First-principles data

| Crystal | Space group | Functional | Remark | Energy of mixing from Ca2Al2O5 and Ca2Co2O5 in the Ima2 structure [meV/atom] |
|---|---|---|---|---|
| triclinic Ca2AlCoO5 | P1 | PET-OMat-S (machine-learned potential) | not the ground state | 4.473 |